Calculated properties

yuanjiangite (AuSn), (10-10) face, 7.5 Å slab | DFT (PBEsol) | electron work function: 4.27 eV
LaAu, (110) thin film, about 10 Å thick, with scandium in place of the outermost lanthanum | DFT (PBE) | electron work function: 3.08 eV
1T-CrTe2, ultrathin sheet, N = 4 layers | RPBE | electron work function: 5.02 eV
BAs (space group P63/mmc, #194), ultrathin sheet, N = 3 layers | DFT-LDA (remark: doubtful) | electron work function: 5.18 eV
face-centered cubic Pt (110) surface, 15.2 Å slab | DFT (PBEsol) | electron work function: 5.43 eV; vs measured: work function = 5.5 eV (single crystal, (110) face)
CrB-type CaSi (100) surface, 4.5 Å slab | DFT (PBEsol) | electron work function: 3.12 eV
hcp Fe (0001) surface, 21.1 Å slab | DFT (PBEsol) (remark: doubtful) | electron work function: 5.29 eV; vs measured: Fe (α): work function = 4.5 eV (Richardson value, thermionic emission)
S phase (MgCuAl2), (001) face, 10.6 Å slab | DFT (PBEsol) | electron work function: 4.24 eV
alpha-CuV2O6 (100) surface (space group P-1, #2), 10.0 Å slab | DFT-LDA | electron work function: 6.48 eV
MnFeB8 (110) surface (space group P2/m, #10), 10.0 Å slab | r2SCAN meta-GGA (remark: doubtful) | electron work function: 5.00 eV
LaRhSi3 (space group I4mm), (100) surface, 8.5 Å film | DFT (PBEsol) | electron work function: 4.04 eV
RuIr, (0001) thin film, film thickness ca. 9 Å, {0001} surface in the underlying hexagonal setting, Co substitution at the outermost Ir positions | DFT (PBEsol) | electron work function: 4.73 eV
LaNi2Si2, (100) thin film, slab thickness of about 8 Å, indexed in the ordered cell, La atoms nearest the surface replaced with Y | r²SCAN+rVV10 | electron work function: 4.37 eV
ordered CuS0.5Te0.5 (space group P4mm, #99), ultrathin sheet, N = 2 layers | PBE+D3 (remark: doubtful) | electron work function: 6.11 eV
WMo6 (space group C2/m), (001) surface, 15.7 Å film | DFT (PBE) | electron work function: 3.82 eV
PtCu3 (110) surface (space group Pmmm, #47), 6.5 Å slab | DFT (PBEsol) | electron work function: 5.05 eV